Computed values

- nitrogen dangling bond with two Si neighbours and one Al neighbour plus an added F atom, near the interface of Si$_3$N$_4$ grown on the polar faces of Al$_{0.25}$Ga$_{0.75}$N, within amorphous Si$_3$N$_4$, 1.1 Å from interface 1 (Al$_{0.25}$Ga$_{0.75}$N (0001), metal face, against Si$_3$N$_4$): r2SCAN (remark: one site in one model; the site was built around H, so may be tight; a lower structure may be missing; the passivant doesn't stay bonded at the defect; the defect moves or rebonds away from this site; not checked against measurements) ΔE(passivation) with F$_2$ molecules as the source or sink of atoms, for ε$_F$ at midgap in Al$_{0.25}$Ga$_{0.75}$N (negative values exothermic) -1.52 eV, reaction energy of passivation by HF with 1/2 H$_2$ released (negative if exothermic), E$_F$ at mid-gap of Al$_{0.25}$Ga$_{0.75}$N 1.30 eV
- V_O–F complex near the a-ZrO$_2$/a-Al$_2$O$_3$ interface, 0.1 Å into the a-Al$_2$O$_3$ from interface 1: r2SCAN (remark: one site in one model; the defect moves or rebonds away from this site; a lower structure may be missing; includes a wider rearrangement of the stack; not checked against measurements) ΔE$_{pass}$ relative to F$_2$ molecules, E$_F$ at mid-gap of a-ZrO$_2$ (negative = exothermic) -3.33 eV, ΔE$_{pass}$ for HF → passivated defect + 1/2 H$_2$, E$_F$ at midgap of a-ZrO$_2$ (negative = exothermic) -0.52 eV
- Si dangling bond (backed by two C and one N) with an added F near the nitrided SiO$_2$/4H-SiC(11-20) interface, d = 0.7 Å into 4H-SiC from interface 2: HSE06 (remark: one site in one model; the site was built around H, so may be tight; a lower structure may be missing; not checked against measurements) reaction energy ΔE for passivation with F$_2$ molecules as the atom reservoir (ΔE < 0 if exothermic, E$_F$ at midgap in 4H-SiC) -5.69 eV, passivation energy using HF, liberating 1/2 H$_2$, negative when exothermic, with E$_F$ at gap centre of 4H-SiC -2.79 eV
- carbon on oxygen's site with extra fluorine near the interface of amorphous SiO$_2$ on amorphous InGaZnO$_4$, model 2, 3.7 Å into the a-InGaZnO$_4$ from interface 1: r2SCAN (remark: one site in one model; includes a wider rearrangement of the stack; an unsure charge correction; not checked against measurements) ΔE$_{pass}$ relative to F$_2$ molecules, E$_F$ at mid-gap of a-InGaZnO$_4$ (negative = exothermic) -3.61 eV, ΔE$_{pass}$ for HF → passivated defect + 1/2 H$_2$, E$_F$ at midgap of a-InGaZnO$_4$ (negative = exothermic) -0.79 eV